Calculated properties

Formula, System, Theory, Remark, Arrhenius activation energy of molecular desorption (250 °C) [eV], Log10 of the rate constant of molecular desorption in s⁻¹ (150 °C), Log10 of the rate constant of molecular desorption in s⁻¹ (250 °C), Log10 of the rate constant of molecular desorption in s⁻¹ (350 °C)
bare Pt(111) slab, "tricarbonyl(trimethylenemethane)ruthenium adsorbed on a full inhibitor layer of trimethoxy(propyl)silane (bound by Si(nPr)(OMe)3 → SiC6H15O3* + ½ H2; 1.8 per nm²), less one molecule per cell,, A = 1.67 nm² per cell", transition-state theory on optB88-vdW//r2SCAN+rVV10, not checked against measurements; with estimated vibrations, 3.29, -20.3, -12.8, -7.7